formula & space group & method & remark & Debye temperature from elastic constants [K] \\
\hline
Pt$_2$Cu$_3$Ni$_3$ & No. 69 & HSEsol & doubtful & 315.9 \\
YTeO & No. 64 & GGA-PBEsol & - & 220.8 \\
BaSrPdAl & No. 160 & GGA-PBEsol & - & 101.0 \\
PbFCl-type LaSeF & P4/nmm & r²SCAN & - & 310.9 \\
Al2B4N5Sb & R3 & r²SCAN & - & 776.1 \\
CdHgZn$_2$S$_4$ & No. 160 & GGA-PBEsol & - & 244.7 \\
CsNaSe & No. 187 & GGA-PBEsol & - & 158.8 \\
NaBaAgSnS4 & I-4 & GGA-PBEsol & - & 212.4 \\
Pt$_5$Al$_3$ & No. 65 & r²SCAN & - & 319.7 \\
Li$_4$SrN$_2$ & No. 141 & GGA-PBEsol & - & 482.4 \\
Sc$_2$AlInO$_6$ & No. 14 & GGA-PBEsol & - & 585.9 \\
Li$_4$AgCl$_5$ & No. 160 & GGA-PBEsol & - & 197.2 \\
Ca$_2$ZnO$_2$ClBr & No. 107 & GAM & - & 296.2 \\
In3AlAsSb3 & P3m1 & GGA-PBEsol & - & 216.9 \\
HfTiMnPd & P4mm & HSE & - & 350.7 \\
MgCd4S2Se3 & R3m & GGA-PBEsol & - & 204.8 \\